Calculated properties

At the r²SCAN+rVV10 level, a 3-atom Ir cluster on the bare, p(2×2)-reconstructed Si(100) surface with buckled dimers (lowest-energy motif found, surface reactions not excluded) (remark: this method missed its lab check; an atom lies within the surface; includes the cost of raising sunken adatoms to the surface; it reacts with the surface, and a lower structure may well be missing) shows an energy gain per atom on clustering of isolated adatoms (positive if clustering is favourable) of 1.17 eV. At the HSE06+D3(BJ)//r²SCAN+rVV10 level, the Rh_4 cluster supported on bare rutile TiO₂(110) (most stable cluster geometry obtained, surface reaction not included) (remark: the same calculation in r2SCAN+rVV10 missed its lab check; depends on the slab's thickness) shows an energy gain per atom on clustering of isolated adatoms (positive if clustering is favourable) of 0.72 eV, a cluster binding energy per atom with respect to atoms in vacuum (> 0 if bound) of 3.07 eV and a fragmentation energy, N → 2 + 2 atoms, both fragments adsorbed of 0.82 eV. According to PBEsol, a 3-atom Ni cluster on Rh(111) (lowest form found, unreacted with the surface) (remark: the same calculation in r2SCAN+rVV10 missed its lab check) has an energy gain per atom on clustering of isolated adatoms (positive if clustering is favourable) of 0.37 eV, a dissociation energy for loss of one atom as an isolated adatom of 0.75 eV, an excess energy per atom relative to the bulk metal of 0.80 eV and a cluster binding energy per atom with respect to atoms in vacuum (> 0 if bound) of 4.66 eV. At the RPBE level, Rh_5 cluster on the clean distorted cubic TaN(100) surface (most stable cluster geometry obtained, surface reaction not included) (remark: the same calculation in r2SCAN+rVV10 missed its lab check; a larger cell may hold a lower, longer shape; rests on an intact structure that is metastable against reacting with the surface; a soft, vacancy-free slab, unlike the real crystal) shows an energy gain per atom on clustering of isolated adatoms (positive if clustering is favourable) of 0.49 eV, a dissociation energy for loss of one atom as an isolated adatom of 0.84 eV, an excess energy per atom relative to the bulk metal of 0.65 eV and a cluster binding energy per atom with respect to atoms in vacuum (> 0 if bound) of 4.34 eV.